DFT results

crystal; space group; functional; result
Sr2InSn5; No. 71; r2SCAN; states at Fermi level with spin-orbit coupling 0.44 per eV per atom
CaCo4P2; P42/mnm; r2SCAN + spin-orbit coupling; "magnetic anisotropy constant 1.47 MJ/m³; magnetic anisotropy energy 0.20 meV per magnetic atom"
La5CoSb2; No. 55; r2SCAN+rVV10; "quadrupole coupling size (Sb) 45.7 MHz; highest NQR line (Sb) 12.6 MHz"
C20H24N4O6; No. 2; r2SCAN+rVV10; formation energy -0.30 eV per atom